First-principles data

- Zn GB diffusion in fcc Rh (along the Σ7 (321)[-111] symmetric tilt GB): RPBE (remark: the same calculation in r2SCAN missed its lab check) E_segr vs the solute in its ground-state site in bulk Rh (<0 = bound) -0.14 eV